Simulation summary

Formula & Space group & Functional & Remark & Magnetic moment [μ_B/atom] \\
\hline
CrBrCl2 & C2/m & r2SCAN+U+rVV10 & the magnetic order is undecided & 0.75 \\
BaTl & Pm-3m & r²SCAN & - & 0.00 \\